Calculated properties

r²SCAN with HSE06 band edges predicts that interstitial Sn in TiSn2O4 (space group P42/mbc) (in the growth that favours it most) (remark: further charges may be stable) has a defect formation energy ΔH_D,q (q = +4, E_F = E_V) of -0.91 eV, a defect formation energy ΔH_D,q (q = +3, E_F = E_V) of 0.05 eV and a defect formation energy ΔH_D,q (q = +2, E_F = E_V) of 0.81 eV.
r²SCAN with spin–orbit coupling predicts that Sc5Co2PdIn2 (space group P4/mbm, #127) has an anisotropy constant K of 0.33 MJ/m³ and an E_MAE of 0.20 meV per magnetic atom.
HSE06 with spin–orbit coupling gives ordered HgTe0.8Se0.2 (space group R3m, #160) a Seebeck coefficient S_c of the undoped material at room temperature of -90 uV/K, a Seebeck coefficient S_c of the undoped material at 600 K of -112 uV/K and a Seebeck coefficient S_c of the undoped material at 900 K of -85 uV/K.
r2SCAN meta-GGA gives GaAsO4 (space group C2221, #20) (at 600 K) a lattice thermal conductivity κ_L in the a direction of 2.6 W/m-K, a κ_ph ∥ b of 2.7 W/m-K and a lattice thermal conductivity along the c axis of 4.5 W/m-K.
r²SCAN+rVV10 predicts that CaIn2PaTe4 (space group P2/m, #10) has an average volume per atom of 34.5 A^3/atom.
r2SCAN meta-GGA gives BaAuGa (space group P63/mmc, #194) a barium electric field gradient (V_zz) of -10.0 ×10²¹ V/m², a η_Q(Ba) of 0.38, a Ba NQCC (absolute value) of 57.3 MHz, a highest-frequency Ba NQR line of 29.3 MHz, a gold electric field gradient (V_zz) of 32.8 ×10²¹ V/m² and a η_Q(Au) of 0.06.
r2SCAN meta-GGA predicts that Ca2La3Zn3 (space group Immm, #71) has an average volume per atom of 30.0 A^3/atom.
r2SCAN meta-GGA gives Rb2AuNpO6 (space group I4/mmm, #139) a gold electric field gradient (V_zz) of 6.55 ×10²¹ V/m² and a η_Q(Au) of 0.00.
r²SCAN with HSE06 band edges gives a Mn substitutional on Zn in BaZn3V2O8(OH)2 (space group R-3m, #166) (in the growth that favours it most) (remark: further charges may be stable; By its imaginary polar vibration the perfect crystal would distort at 0 K, and these numbers are for the undistorted form) a defect formation energy ΔH_D,q (q = 0, E_F = E_V) of 0.28 eV.
GW (G0W0 from r²SCAN) predicts that Sc2TiO5 (space group Cmc21, #36) has a computed E_g of 5.30 eV.
r²SCAN with spin–orbit coupling predicts that Fe5Ni (space group P4/mmm, #123) has an anisotropy constant K of 0.14 MJ/m³, an E_MAE of 0.010 meV per magnetic atom, a μ₀H_a of 0.14 T, a hardness parameter κ of 0.17 and a theoretical (BH)_max of 261 kJ/m³.
HSE06 with spin–orbit coupling predicts that holes in YbPo (space group Fm-3m, #225) has a Seebeck coefficient at 900 K and a carrier concentration of 1e+18 cm⁻³ of -51 uV/K, a Seebeck coefficient at 900 K and a carrier concentration of 1e+20 cm⁻³ of 154 uV/K and a Seebeck coefficient at 900 K and a carrier concentration of 1e+21 cm⁻³ of 52 uV/K.
r²SCAN with spin–orbit coupling predicts that holes in sulphotsumoite (Bi3Te2S) (remark: The undoped crystal's own electrons and holes change the coefficient by 10 μV/K or more up to 10¹⁹ per cm³ at 300 K, up to 10²⁰ at 600 K and up to 10²⁰ at 900 K, and the second set's often at heavier doping and lower temperature too. Those values hang on the gap, and on giving electrons and holes the same relaxation time. r2SCAN usually makes a gap too narrow. HSE06 gives these bands a gap of 0.04 eV) has a Seebeck coefficient at 600 K and a carrier concentration of 1e+18 cm⁻³ of 24 uV/K.
HSE06 with spin–orbit coupling predicts that holes in PbC12N4H10Cl2 (space group P-1) has a largest ratio of power factor to scattering time at 900 K of 9.7 ×10¹⁰ W/(m K² s).
r²SCAN with HSE06 band edges predicts that a Nb substitutional on Zr in Ca2ZrO4 (space group Pbam, #55) has a transition level ε(+/0) measured from the VBM of 4.10 eV, a transition level ε(+/0) measured down from the CBM of 1.37 eV and a transition level ε(0/-) measured down from the CBM of 0.49 eV.
r2SCAN meta-GGA gives NbIr4Zn3 (space group P4/mmm, #123) an iridium electric field gradient (V_zz) of -3.75 ×10²¹ V/m² and a η_Q(Ir) of 0.29.
r2SCAN meta-GGA predicts that Sr2Ir3PtSn4 (space group P-4m2) has a platinum electric field gradient (V_zz) of 10.9 ×10²¹ V/m² and a η_Q(Pt) of 0.00.
DD-RSH-CAM predicts that a F vacancy in Ba2TiOF6 (space group Cc, #9) (site 4a at 0.32 0.46 0.05) (remark: further charges may be stable) has a transition level ε(+/0) measured down from the CBM of 2.64 eV.
r2SCAN meta-GGA gives Ti3AlC2 deposited on H-terminated diamond (001) an interfacial energy per unit area (γ_int) of 0.44 J m-2.
r²SCAN+rVV10 predicts that Hf3Te2 (001) (I4/mmm) on top of BN (100) (F-43m) has a minimum distance across the interface d_min of 2.91 angstrom.
r2SCAN meta-GGA gives NbV5Ir2 (space group P-4m2, #115) an Ir NQCC (absolute value) of 13.9 MHz and a highest-frequency Ir NQR line of 7.99 MHz.
r²SCAN with spin–orbit coupling gives Y3NbFe8 (space group R3m) an anisotropy constant K of 0.14 MJ/m³, an E_MAE of 0.019 meV per magnetic atom, a μ₀H_a of 0.42 T, a hardness parameter κ of 0.49 and a theoretical (BH)_max of 149 kJ/m³.
r2SCAN meta-GGA predicts that Sc2CoCu (space group P4/mmm) has a Weiss temperature of 343 K.
r²SCAN with spin–orbit coupling gives LaYRu4 (space group R3m, #160) an anisotropy constant K of 0.59 MJ/m³ and an E_MAE of 0.14 meV per magnetic atom.
r2SCAN meta-GGA gives Sc2HfPt3 (space group Immm, #71) a Hf NQCC (absolute value) of 701 MHz and a highest-frequency Hf NQR line of 145 MHz.
r2SCAN meta-GGA gives Ba2Au2HgH6 (space group C2/m, #12) an Au NQCC (absolute value) of 942 MHz, a highest-frequency Au NQR line of 512 MHz, a mercury electric field gradient (V_zz) of -6.09 ×10²¹ V/m², a η_Q(Hg) of 0.46, a Hg NQCC (absolute value) of 57.0 MHz and a highest-frequency Hg NQR line of 29.5 MHz.
r²SCAN with HSE06 band edges gives a La vacancy in LaSb3O9 (space group Cmcm, #63) a full width at half maximum of the emission band at room temperature for electron capture at charge -2 of 0.71 eV.
r2SCAN meta-GGA predicts that a neutral Sn vacancy in C15b MgCu4Sn (Sn-rich) (remark: ends as Mg on Sn's site beside a vacancy of Mg) has a formation energy of 1.93 eV.
r²SCAN+rVV10 gives Co2Al9 (101) (P21/c) on top of As (0001) (R-3m) (remark: the work of separation and contact potential missed their lab checks) a separation work of 1.08 J m-2 and a ΔΦ (film relative to the substrate) of -0.08 eV.
r2SCAN meta-GGA gives 193Ir Mössbauer spectroscopy of Ir2TiSi (space group Cmcm, #63) a quadrupole splitting ΔE_Q of Ir of -1.78 mm/s, an iridium electric field gradient (V_zz) of -10.2 ×10²¹ V/m² and a η_Q(Ir) of 0.93.
r2SCAN meta-GGA gives La2AlGe (space group Amm2, #38) an average volume per atom of 28.1 A^3/atom.
r2SCAN meta-GGA gives Ba8Pd2Pt (space group C2/m, #12) a second-order elastic constant C25 of 0.2 GPa.